DFT results

At the ωB97X-D3(BJ) level, gaseous CH2BrI⁻ (doublet, in loosely held pieces, anion of: bromoiodomethane) shows a Hirshfeld spin population on the Br atom of 0.16 and a Hirshfeld spin population on the I atom of 0.01.